Calculated properties

NaP3O8 in C2/m / GW (G₀W₀@HSE06) / theoretical bandgap energy: 8.7 eV